Calculated properties

We ran rev-vdW-DF2 on CdFeCl4 (C2/m) and found that its volume is 22.8 Å³/atom.